With r2SCAN + spin-orbit coupling, we obtain for C7H8Br2 (space group P-1, triclinic) a magnitude of the valence-band spin splitting of 0.00 meV, a valence-band linear Rashba/Dresselhaus spin-splitting coefficient of 0.00 eV Å, a SOC-induced conduction-band spin splitting of 0.00 meV and a linear spin-splitting coefficient of the conduction band of 0.00 eV Å.